polar orthorhombic ZrO₂ (space group Pca2_1) with 6.25% of the cations replaced by La and 3.12% of the anions replaced by F, fully relaxed, single Zr₃₀La₂O₆₂F₂ SQS
functional: PBEsol
remark: not checked against measurements
lattice parameter a: 5.292 Å
lattice constant b: 5.094 Å
c-axis length: 5.118 Å

wurtzite GaN with Li on 4.17% of the cation sites and Si on 8.33% of the cation sites, stress-free, one quasi-random Ga42Si4Li2N48 cell
functional: PBEsol
remark: not checked against measurements
lattice parameter a: 3.164 Å
c-axis length: 5.147 Å